Calculated properties

Task: estimate the DFT-r2SCAN result for Ga16Ge8OS7(101) surface (I-4, tetragonal) (remark: may be polar).
Answer: surface energy γ 0.70 J/m2

Task: estimate the r2SCAN+rVV10 result for CdSnGeAsP(011) surface (P1, triclinic).
Answer: surface energy γ 0.81 J/m2